DFT results

## Al7 In1 N8 in No. 8, point defect Sr_In, an ordered alloy
HSE06 results
distance from the Sr atom to its nearest neighbour, N (charge +1): 2.27 Å
displacement of the Sr atom from the lattice site (charge +1): 0.19 Å
distance from the Sr atom to its nearest neighbour, N (charge 0): 2.26 Å
displacement of the Sr atom from the lattice site (charge 0): 0.17 Å